When rock-salt CsCl [Fm-3m] (+1% uniaxial strain along [111], other dimensions held) is calculated with CHGNet 0.3.0 (machine-learned potential), the E$_{strain}$ is 0.230 meV per atom and the uniaxial normal stress (compression negative) is 0.164 GPa.
When PbSnSi$_2$Ge$_4$ [I$\bar{4}$, No. 82] (+2% biaxial strain in the (001) plane) is calculated with PET-OMat-S (machine-learned potential), the E$_{strain}$ is 5.662 meV per atom and the mean in-plane stress σ$_∥$ (positive = tensile) is 1.702 GPa.
When ZnMgSiO$_4$ [I2$_1$2$_1$2$_1$, No. 24] (+1% uniaxial strain along [010]) is calculated with GGA-PBEsol, the E$_{strain}$ is 0.107 meV per atom and the uniaxial normal stress (compression negative) is 0.444 GPa.
We ran r²SCAN on indium gallium zinc oxide (InGaZnO$_4$) [R3m, No. 160] (-0.75% biaxial strain in the (0001) plane) and found that its E$_{strain}$ is 1.154 meV per atom and its mean in-plane stress σ$_∥$ (positive = tensile) is -2.206 GPa.
We ran GGA-PBE on Ta2O5 [Cmmm] (+4.5% uniaxial strain along [001], other dimensions held) and found that its E$_{strain}$ is 53.36 meV per atom and its uniaxial normal stress (compression negative) is 25.58 GPa.
When NbRuO$_4$ [Cmmm, No. 65] (+3.6% uniaxial strain along [100]) is calculated with DFT-LDA, the E$_{strain}$ is 11.92 meV per atom and the uniaxial normal stress (compression negative) is 4.751 GPa.
We ran PET-MAD-S 1.6+D3(BJ) (machine-learned potential) on AlBN$_2$ [R3m, No. 160] (+0.5% uniaxial strain along [0001]) and found that its E$_{strain}$ is 0.436 meV per atom and its uniaxial normal stress (compression negative) is 3.454 GPa.
When Al$_2$GaPAs$_2$ [P3m1, No. 156] (+2.25% biaxial strain in the (0001) plane) is calculated with rSCAN, the E$_{strain}$ is 12.01 meV per atom and the mean in-plane stress σ$_∥$ (positive = tensile) is 3.776 GPa.
We ran PBE+D3(BJ) on SnPt2S6 [P-3m1] (-2% biaxial strain in the (0001) plane) and found that its E$_{strain}$ is 9.928 meV per atom and its mean in-plane stress σ$_∥$ (positive = tensile) is -4.151 GPa.
We ran PBE+D3(BJ) on In3Ga5TeSe7 [Cm] (+2.4% biaxial strain in the (100) plane) and found that its E$_{strain}$ is 7.797 meV per atom and its mean in-plane stress σ$_∥$ (positive = tensile) is 1.925 GPa.
We ran GGA-PBEsol on Ba4Ti3O10 [Cmce] (+2.4% uniaxial strain along [010], other dimensions held) and found that its E$_{strain}$ is 4.952 meV per atom and its uniaxial normal stress (compression negative) is 5.037 GPa.
We ran PBE+D3(BJ) on BiSb$_3$Te$_6$ [R3m, No. 160] (+1.2% uniaxial strain along [1-100]) and found that its E$_{strain}$ is 0.713 meV per atom and its uniaxial normal stress (compression negative) is 0.596 GPa.
When Cd$_4$S$_3$Te [Amm2, No. 38] (+2% biaxial strain in the (010) plane) is calculated with GGA-PBE, the E$_{strain}$ is 4.784 meV per atom and the mean in-plane stress σ$_∥$ (positive = tensile) is 1.493 GPa.
We ran GGA-PBE on a sheet of VAlSe$_4$ (-0.75% biaxial strain in its plane) and found that its E$_{strain}$ is 1.053 meV per atom and its average in-plane stress σ$_{2D}$ (+ tensile, − compressive) is -0.573 N/m.
When Ni$_2$CoSi$_6$ [Immm, No. 71] (+2.25% biaxial strain in the (001) plane) is calculated with CHGNet 0.3.0 (machine-learned potential), the E$_{strain}$ is 4.866 meV per atom and the mean in-plane stress σ$_∥$ (positive = tensile) is 2.393 GPa.
We ran r²SCAN on AlInSc$_4$N$_6$ [C2/m, No. 12] (-2% uniaxial strain along [001]) and found that its E$_{strain}$ is 5.581 meV per atom and its uniaxial normal stress (compression negative) is -8.141 GPa.
When Sc$_2$AsPO$_8$ [I$\bar{4}$m2, No. 119] (+2% uniaxial strain along [100]) is calculated with SevenNet-0+D3(BJ) (machine-learned potential), the E$_{strain}$ is 2.793 meV per atom and the uniaxial normal stress (compression negative) is 3.890 GPa.
When TiHfSr$_2$O$_6$ [Fm$\bar{3}$m, No. 225] (-1% biaxial strain in the (001) plane) is calculated with GGA-PBEsol, the E$_{strain}$ is 3.448 meV per atom and the mean in-plane stress σ$_∥$ (positive = tensile) is -4.206 GPa.
We ran PET-OMat-S (machine-learned potential) on Ni$_3$MgO$_4$ [R$\bar{3}$m, No. 166] (-1.2% biaxial strain in the (11-20) plane) and found that its E$_{strain}$ is 2.661 meV per atom and its mean in-plane stress σ$_∥$ (positive = tensile) is -3.867 GPa.
We ran r²SCAN on W$_6$Ta [C2/m, No. 12] (-1.2% biaxial strain in the (001) plane) and found that its E$_{strain}$ is 8.012 meV per atom and its mean in-plane stress σ$_∥$ (positive = tensile) is -6.807 GPa.
We ran r²SCAN on zinc-blende ZnS (-0.5% biaxial strain in the (111) plane) and found that its E$_{strain}$ is 0.575 meV per atom and its mean in-plane stress σ$_∥$ (positive = tensile) is -0.811 GPa.
We ran rSCAN on rhombohedral elemental antimony [R$\bar{3}$m, No. 166] (+2% biaxial strain in the (0001) plane) and found that its E$_{strain}$ is 7.162 meV per atom and its mean in-plane stress σ$_∥$ (positive = tensile) is 1.812 GPa.
When TaNb3As2P2 [Cm] (-0.5% biaxial strain in the (001) plane) is calculated with MACE-MPA-0 (machine-learned potential), the E$_{strain}$ is 0.888 meV per atom and the mean in-plane stress σ$_∥$ (positive = tensile) is -1.750 GPa.
When Na2ZnSi2O6 [Fdd2] (+0.75% uniaxial strain along [010]) is calculated with GGA-PBE, the E$_{strain}$ is 0.142 meV per atom and the uniaxial normal stress (compression negative) is 0.558 GPa.